According to r2SCAN+U+rVV10, Cr$_{2}$GeO$_{5}$ (P$\bar{1}$) has a formation energy of -2.18 eV/atom.

According to r2SCAN, MgReN$_{3}$ (Cc) has a formation energy of -0.32 eV/atom.

At the r2SCAN level, Ba3Sc4O9 (P63/m) shows a formation energy of -3.47 eV/atom.

At the r2SCAN+rVV10 level, SiSe (P-1) shows a formation energy of -0.35 eV/atom.

According to r2SCAN, ScSi (Cmcm) has a formation energy of -0.76 eV/atom.

According to r2SCAN+rVV10, HfWO5 (Cc) has a formation energy of -2.94 eV/atom.

At the r2SCAN level, Mn2CoGe2 (Pnma) shows a formation energy of -0.17 eV/atom.

According to r2SCAN+rVV10, RuInAs$_{2}$ (Cmmm) has a formation energy of -0.06 eV/atom.

At the r2SCAN level, YRu2O5 (Pnma) shows a formation energy of -1.95 eV/atom.

At the r2SCAN+rVV10 level, Pb$_{2}$S (P$\bar{3}$) shows a formation energy of -0.38 eV/atom.

At the PBEsol level, A15 V$_{3}$Al shows a formation energy of -0.12 eV/atom.

At the r2SCAN level, Mo$_{5}$Si$_{2}$ (I4$_{1}$/amd) shows a formation energy of -0.02 eV/atom.

At the r2SCAN level, Al2RuO5 (P-1) shows a formation energy of -2.38 eV/atom.

At the r2SCAN+rVV10 level, Y$_{3}$GeTaCl$_{5}$ (P2$_{1}$/m) shows a formation energy of -1.71 eV/atom.

At the r2SCAN level, Cu$_{3}$RuO$_{5}$ (P$\bar{1}$) shows a formation energy of -0.85 eV/atom.

According to r2SCAN, Zr2Mn3Ga (R-3m) has a formation energy of -0.30 eV/atom.

At the r2SCAN+rVV10 level, CoSc$_{2}$VN$_{4}$ (P$\bar{1}$) shows a formation energy of -1.41 eV/atom.

According to r2SCAN+rVV10, TiCu3P2 (C2/m) has a formation energy of -0.48 eV/atom.

According to r2SCAN, W$_{2}$RuSi$_{3}$ (Pnma) has a formation energy of -0.21 eV/atom.

According to r2SCAN, YVCo$_{3}$ (P$\bar{6}$m2) has a formation energy of -0.02 eV/atom.

At the HSE06 level, MgZnSe$_{2}$ (Pna2$_{1}$) shows a formation energy of -1.14 eV/atom.

According to r2SCAN, Sr$_{2}$Os$_{2}$O$_{7}$ (Fd$\bar{3}$m) has a formation energy of -1.93 eV/atom.

According to r2SCAN, Mn$_{3}$Co (P4$_{2}$/mnm) has a formation energy of -0.15 eV/atom.

According to r2SCAN, BaCo$_{4}$N$_{2}$ (Immm) has a formation energy of -0.01 eV/atom.

At the r2SCAN level, Ti2CN (R-3m) shows a formation energy of -1.50 eV/atom.

According to r2SCAN, MoPdAg2 (P4/nmm) has a formation energy of 0.15 eV/atom.

According to LDA, V$_{6}$Rh$_{7}$Bi$_{7}$ (R3) has a formation energy of -0.03 eV/atom.

At the r2SCAN level, Li$_{3}$Be$_{2}$(PO$_{4}$)F$_{4}$ (R3) shows a formation energy of -3.02 eV/atom.

According to r2SCAN, Ca$_{3}$IrO$_{6}$ (R$\bar{3}$) has a formation energy of -2.36 eV/atom.

At the r2SCAN level, YCoZn4 (R3m) shows a formation energy of -0.18 eV/atom.

At the r2SCAN level, LiBa3RuNb4O15 (P-1) shows a formation energy of -2.84 eV/atom.

According to r2SCAN+U, LaV3O6 (P21/c) has a formation energy of -2.86 eV/atom.